DFT results

Formula, Symmetry, System, Theory, Remark, Result
ScIn4N5, -, "(100) film, about 7 Å thick ({310} on the underlying cubic axes)", r²SCAN, doubtful: so small a gap may close between the k-points, theoretical energy band gap 0.08 eV
orthorhombic TaPt2, Pnma, -, GGA-PBEsol, without LO-TO splitting, highest Γ-point phonon frequency 188 cm^-1
(010) monoclinic Pb5SSe2Te2 surface, C2/m, t_film = 6.6 Å, HSE, -, theoretical minimum direct energy gap 0.312 eV
monoclinic TlSO2F, P2_1/m, -, HSE06+BSE, -, lowest direct exciton binding energy 1.427 eV; E_X (lowest bright state) 3.745 eV; index of refraction at 589 nm (excitons included) 1.904